Simulation summary

| Crystal | Space group | Case | Functional | Remark | Result |
|---|---|---|---|---|---|
| ordered Ge0.75Si0.25 | P-4m2, #115 | biaxial ε∥ = -3%, (100) plane | GGA-PBEsol | without LO-TO splitting | highest zone-center phonon 416 cm-1 |
| Cu2BiSb | P-6m2, #187 | biaxial ε∥ = -2%, (0001) plane | GGA-PBE | doubtful | strain normal to the (0001) plane 2.261 % |
| Hg4SSeTe2 | P3m1, #156 | +2.4% uniaxial deformation along [0001], cell otherwise fixed | r2SCAN meta-GGA | - | mean distance to the nearest neighbour 2.725 Å; shortest distance from Se to its first shell of neighbours 2.711 Å; longest distance from Se to its first shell of neighbours 2.738 Å |
| Ag2Ga2Se3Te | P3m1, #156 | - | PBE+D3(BJ) | - | density of states within about 0.2 eV of the Fermi level 0.749 states/eV per atom |